Calculated properties

## CoNi<sub>2</sub>Al<sub>3</sub> intermetallic (P2<sub>1</sub>/m), (010) surface plane, 6.0 Å film
PBEsol results
vacuum work function: 4.91 eV

## Ni<sub>3</sub>Al<sub>4</sub> intermetallic (C2/m), (001) surface plane, 9.1 Å film
EAM (force field) results
E<sub>surf</sub>: 1.64 J m-2

## bismuth(III) telluride (R-3m), two-dimensional (2D) nanosheet, 1 layer
LDA results
calculated direct band gap: 1.183 eV
measured: bulk Bi2Te3 (R-3m): smallest direct gap 0.18 eV

## vanadium niobium oxide VNbO<sub>4</sub> (I4<sub>1</sub>md), (110) surface plane, 9.4 Å film
PBEsol results
net magnetization: 0.33 Bohr magnetons per atom

## cadmium aluminum gallium sulfide CdAlGaS<sub>4</sub> (P2)
HSE06@PBE results
calculated largest E<sub>g</sub> near the Fermi energy: 3.381 eV
calculated electronic gap between occupied and empty levels: 3.381 eV

## YTh<sub>3</sub> intermetallic (Pm-3m), neutral Th-site vacancy, 32-atom cell, Th-rich
r2SCAN+rVV10+SOC results
remark: doubtful: it includes the strain energy of another functional's geometry
ΔE<sub>f</sub>: 2.27 eV

## Ag3In2BiO6 (C2/m), (010) surface, 10.2 Å film
PBEsol+D3(BJ) results
remark: doubtful: it includes the strain energy of another functional's geometry
E<sub>surf</sub>: 1.25 J m-2

## zirconium tantalum iridium silicide ZrTaIr<sub>2</sub>Si<sub>2</sub> (Pmn2<sub>1</sub>), (100) surface plane, 5.8 Å film
PBE results
E<sub>surf</sub>: 2.60 J m-2

## tantalum molybdenum sulfide TaMoS<sub>4</sub> (P-3m1), Bi-for-S substitution (site 1 of 4), 1 in 24
PBE+D3(BJ) results
remark: doubtful: the average over energy may be far from the value at the Fermi level itself, and can even change the other way
electronic DOS in a window of about ±0.4 eV centered on the Fermi energy: 0.260 states/eV per atom

## L12 Ni3Pt (Pm-3m), (111) surface, 6.2 Å film
PBEsol results
calculated band gap: 0.00 eV

## Ca2SeTe (R-3m), (11-20) surface, 8.7 Å film
PBE results
E<sub>surf</sub>: 0.63 J m-2

## gallium aluminum phosphide GaAl<sub>2</sub>P<sub>3</sub> (P3m1), (11-20) surface plane, 7.8 Å film
PBE results
VBM depth below vacuum: 5.64 eV

## In<sub>4</sub>PAsSb<sub>2</sub> (R3m), under -0.5% of biaxial strain in the (0001) plane
r²SCAN results
electronic DOS in a window of about ±0.4 eV centered on the Fermi energy: 0.046 states/eV per atom

## AuAlC<sub>2</sub>N<sub>4</sub> (C2/m), (010) surface plane, 4.8 Å film
PBE results
E<sub>surf</sub>: 0.18 J m-2

## TaNb<sub>3</sub>Se<sub>16</sub>I<sub>2</sub> (I222)
PBEsol results
remark: doubtful: the gap is so narrow that the bands may be crossed or inverted
calculated band gap: 0.13 eV

## NbS2 (P-3m1), sheet, 2 layers
rSCAN results
vacuum work function: 5.56 eV

## gadolinium scandium silicide GdScSi<sub>2</sub> (Amm2), (010) surface plane, 8.3 Å film
r²SCAN results
vacuum work function: 3.48 eV

## zinc germanium nitride (R3m), (11-20) surface plane, 6.4 Å film
PBE results
E<sub>surf</sub>: 1.08 J m-2

## Ir<sub>3</sub>Rh intermetallic (I4/mmm), (100) surface plane, 7.6 Å film
PBEsol results
electronic DOS in a window of about ±0.2 eV centered on the Fermi energy: 1.570 states/eV per atom

## cubic potassium antimonide, neutral K-site vacancy (next to 4 K and 4 Sb), 32-atom cell, K-rich
PET-OMat-S (machine-learned potential) results
ΔE<sub>f</sub>: -0.04 eV

## thorium copper silicide ThCu<sub>2</sub>Si<sub>2</sub> (P4/nmm), (100) surface plane, 6.1 Å film
r²SCAN results
electronic DOS in a window of about ±0.2 eV centered on the Fermi energy: 0.615 states/eV per atom

## indium gallium selenide InGaSe<sub>2</sub> (P-3m1), Ge-for-Ga substitution, under -1.2% of biaxial strain in the (0001) plane, 1 in 8
PBE+D3(BJ) results
remark: doubtful: the moment doesn't fit the electron count, so bands are partly filled on this k-mesh
net spin magnetization integrated over the cell: 0.675 Bohr magnetons
largest local spin magnetic moment μ<sub>spin</sub>: 0.096 Bohr magnetons

## B2 CoAl (Pm-3m)
SevenNet-l3i5 (machine-learned potential) results
average volume per atom: 11.6 Å3/atom

## TiV4Si3 (I4/mcm), (101) surface, 8.5 Å film
PBE results
electronic DOS in a window of about ±0.2 eV centered on the Fermi energy: 0.847 states/eV per atom

## magnesium cadmium selenide MgCdSe<sub>2</sub> (R-3m), (11-20) surface plane, 7.9 Å film
PBE results
VBM depth below vacuum: 5.03 eV

## Zr<sub>2</sub>TiSnN<sub>4</sub>Cl<sub>4</sub> (Fmm2), two-dimensional (2D) nanosheet, 1 layer
PBE+D3(BJ) results
VBM depth below vacuum: 6.61 eV

## orthorhombic molybdenum digermanide, (001) surface plane, 17.1 Å film
LDA results
vacuum work function: 4.24 eV

## FeB-type manganese monoboride (Pnma)
r²SCAN results
net magnetization: 1.02 Bohr magnetons per atom
measured: saturation moment per atom 0.96 μB (0 K)

## hexagonal tantalum disilicide, (0001) surface plane, 11.0 Å film
PBE results
average nearest-neighbor distance: 2.594 angstrom
slab thickness between the outermost nuclei: 8.995 angstrom
shortest interatomic distance: 2.541 angstrom

## MnP-type cobalt monophosphide
vdW-DF2 results
electronic DOS in a window of about ±0.2 eV centered on the Fermi energy: 0.693 states/eV per atom

## molybdenum, (001) surface slab, about 8 Å thick
r²SCAN results
electronic DOS in a window of about ±0.2 eV centered on the Fermi energy: 1.366 states/eV per atom

## SnGeSi<sub>2</sub>O<sub>8</sub> (Imm2)
r²SCAN results
remark: doubtful: the cell and its end members may not have kept one structure
mixing energy relative to SnSiO<sub>4</sub> and GeSiO<sub>4</sub> in the I41md structure: 24.73 meV atom⁻¹